InB2AlP4 (space group Amm2), +2% uniaxial strain along [001], other dimensions held; GGA-PBEsol; min. optical phonon freq. at Γ (imag. as negative) 58.11 cm⁻¹
ordered In0.75Ga0.25P (space group R3m, No. 160), -2.4% biaxial strain in the (0001) plane; GGA-PBEsol; effective mass of electrons 0.07 m₀